{"formula": "5-layer stack of WSe2 in AbA CaC BcB CaC AcA stacking", "case": "site letters run upward through the stack, cations lowercase and anions uppercase", "xc": "r²SCAN+rVV10", "in-plane lattice constant held at the single-layer value [Å]": 3.303}
{"formula": "parallel bilayer of GaSe-type AlTe on InSe sliding from AbbA BccB to AbbA CaaC stacking", "case": "anion positions in capital letters, lowest plane first, strained to remove the lattice mismatch", "xc": "r²SCAN+rVV10", "remark": "not checked against measurements", "lattice const. [Å]": 4.042, "in-plane biaxial strain of the InSe layer [%]": 0.93, "biaxial strain of the GaSe-type AlTe layer [%]": -0.86, "change in the potential step ΔV = V(vacuum above) − V(vacuum below) [mV]": 19.6, "switchable 2D polarization (half the absolute change in out-of-plane dipole moment per unit area) [pC/m]": 0.087, "interlayer binding energy (in AbbA BccB stacking) [meV/Å²]": 14.52}